Q: What does PBE+D3(BJ) give for HfPtSe$_{2}$Te$_{2}$ (P2/m, no. 10) (pressurized to 4 GPa)?
A: The DOS near E$_{F}$ (about ±0.2 eV) is 0.352 states/eV per atom.

Task: estimate the r2SCAN meta-GGA result for AuAgSn (R3m).
Answer: DOS near E$_{F}$ (about ±0.2 eV) 0.351 states/eV per atom

Q: What does TPSS give for VC (P-6m2)?
A: The DOS near E$_{F}$ (about ±0.2 eV) is 0.677 states/eV per atom, the ⟨v$_{F}$⟩ is 2.805 10⁵ m/s, the spin polarization near E$_{F}$ is -11.53 % and the largest on-site spin moment is 0.620 Bohr magnetons.

Task: estimate the GGA-PBE result for TiFeCoPt (P4mm, no. 99).
Answer: DOS near E$_{F}$ (about ±0.2 eV) 0.919 states/eV per atom, ⟨v$_{F}$⟩ 2.112 10⁵ m/s, spin polarization near E$_{F}$ -69.14 % and largest on-site spin moment 2.220 Bohr magnetons

Q: What does PBE+D3(BJ) give for HfNbSe$_{4}$ (P2/m, no. 10) (pressurized to 4 GPa)?
A: The DOS near E$_{F}$ (about ±0.2 eV) is 0.419 states/eV per atom.

Q: What does GGA-PBEsol give for trigonal C1 N2 Nb2 W1 (P3m1, No. 156)?
A: The DOS near E$_{F}$ (about ±0.2 eV) is 0.193 states/eV per atom.

Task: estimate the PBE+rVV10L result for B2 WMo (Pm$\bar{3}$m, no. 221) (-0.75% equibiaxial strain in (001)).
Answer: DOS near E$_{F}$ (about ±0.2 eV) 0.522 states/eV per atom, strain energy 3.060 meV/atom and mean biaxial stress (tension positive) -4.144 GPa

Q: What does PBE+D3(BJ) give for InB$_{3}$N$_{3}$Sb (Pmm2, no. 25) (pressurized to 8 GPa) (remark: doubtful)?
A: The DOS near E$_{F}$ (about ±0.2 eV) is 0.239 states/eV per atom.

Task: estimate the rev-vdW-DF2 result for Rb$_{2}$WTlF$_{6}$ (Fm$\bar{3}$m, no. 225).
Answer: DOS near E$_{F}$ (about ±0.2 eV) 1.594 states/eV per atom

Q: What does GGA-PBE give for Nb$_{2}$WCrN$_{4}$ (Amm2, no. 38) (-2% equibiaxial strain in (001))?
A: The DOS near E$_{F}$ (about ±0.2 eV) is 0.342 states/eV per atom, the spin polarization near E$_{F}$ is 53.59 % and the largest on-site spin moment is 1.401 Bohr magnetons.

Task: estimate the GGA-PBE result for BaSr$_{3}$Pb$_{4}$ (Cm, no. 8) (-0.5% equibiaxial strain in (001)).
Answer: DOS near E$_{F}$ (about ±0.2 eV) 0.458 states/eV per atom, strain energy 0.437 meV/atom and mean biaxial stress (tension positive) -0.318 GPa

Task: estimate the r2SCAN meta-GGA result for a two-dimensional (2D) nanosheet of ReMoS$_{4}$ (in-plane uniaxial ε = +1.6%, ⊥ shortest lattice translation).
Answer: DOS near E$_{F}$ (about ±0.2 eV) 0.468 states/eV per atom

Task: estimate the GGA-PBE result for Ni$_{2}$GeSi (Pmn2$_{1}$, no. 31) (remark: doubtful).
Answer: DOS near E$_{F}$ (about ±0.2 eV) 0.316 states/eV per atom

Task: estimate the RPBE result for WAlN$_{2}$ (Pmm2, no. 25).
Answer: DOS near E$_{F}$ (about ±0.2 eV) 0.241 states/eV per atom and ⟨v$_{F}$⟩ 5.233 10⁵ m/s

Task: estimate the GGA-PBE result for NiPb2 (Pnnm) (on the lattice of NiSb2).
Answer: DOS near E$_{F}$ (about ±0.2 eV) 0.540 states/eV per atom, orientationally averaged unscreened plasma frequency 6.002 eV and orientationally averaged ρλ figure of merit 10.15 10⁻¹⁶ Ω m²

Task: estimate the GGA-PBE result for Cr$_{3}$InN$_{4}$ (Pm$\bar{3}$m, no. 221) (remark: not the ground state; doubtful).
Answer: DOS near E$_{F}$ (about ±0.2 eV) 0.363 states/eV per atom and spin polarization near E$_{F}$ 65.59 %

Task: estimate the GGA-PBE result for VOSe (Cmmm, no. 65) (-3.6% axial strain in the [100] direction).
Answer: DOS near E$_{F}$ (about ±0.2 eV) 0.624 states/eV per atom, spin polarization near E$_{F}$ 74.89 % and largest on-site spin moment 1.461 Bohr magnetons

Q: What does GGA-PBEsol give for Co$_{3}$NiGeSi$_{3}$ (R3, no. 146) (-1% equibiaxial strain in (0001))?
A: The DOS near E$_{F}$ (about ±0.2 eV) is 0.394 states/eV per atom, the strain energy is 2.786 meV/atom and the mean biaxial stress (tension positive) is -4.112 GPa.

Task: estimate the GGA-PBE result for TiBiFe₂O₆ (R3) (+4.5% biaxial strain in the (0001) plane).
Answer: DOS near E$_{F}$ (about ±0.2 eV) 0.624 states/eV per atom and largest on-site spin moment 3.452 Bohr magnetons

Task: estimate the GGA-PBE result for HfTi3N4 (P4/mmm) (+3% biaxial strain in the (100) plane, other dimensions held).
Answer: DOS near E$_{F}$ (about ±0.2 eV) 0.453 states/eV per atom, strain energy 32.68 meV/atom and mean biaxial stress (tension positive) 16.11 GPa

Task: estimate the DFT-LDA result for TaAl (Cmmm, no. 65) (with the lattice vectors of WAl).
Answer: DOS near E$_{F}$ (about ±0.2 eV) 0.425 states/eV per atom and ⟨v$_{F}$⟩ 6.137 10⁵ m/s

Q: What does DFT-LDA give for MoVS$_{3}$Se (P3m1, no. 156) (-3.6% equibiaxial strain in (0001))?
A: The DOS near E$_{F}$ (about ±0.2 eV) is 0.514 states/eV per atom and the largest on-site spin moment is 0.000 Bohr magnetons.

Task: estimate the rSCAN result for Hf$_{3}$NbC$_{4}$ (R$\bar{3}$m, no. 166).
Answer: DOS near E$_{F}$ (about ±0.2 eV) 0.227 states/eV per atom

Task: estimate the PBE+D3(BJ) result for WPI (P-6m2) (at 4 GPa).
Answer: DOS near E$_{F}$ (about ±0.2 eV) 0.484 states/eV per atom